Q: What does HSE06 hybrid DFT give for the (11-20) surface of HfZr2N (R-3m) (4.8 Å film)?
A: The calculated band gap Eg is 0.00 eV.

Task: estimate the SevenNet-l3i5 (machine-learned potential) result for MgCdAgCu (F222, orthorhombic).
Answer: volume per atom 17.4 Å³/atom

Task: estimate the r2SCAN meta-GGA result for SrPd₂Al(010) (Pmmn, orthorhombic) (d_slab = 10.3 Å).
Answer: avg. NN distance rNN 2.705 Å, z_max − z_min of the slab's atomic positions 9.486 Å and separation of the closest pair of atoms 2.513 Å

Q: What does r²SCAN+D3(BJ)-ATM give for Y₃ScAg₂(101) (P4/mmm, tetragonal) (d_slab = 13.6 Å)?
A: The workfunction is 3.43 eV.